1. BaFeF$_{4}$ (space group #36): PBEsol+U largest thickness-shear coupling k² 8.6 %, largest thin-film piezoelectric coefficient e$_{31}$,f 0.69 C/m2, max. energy harvesting FoM 3.9 GPa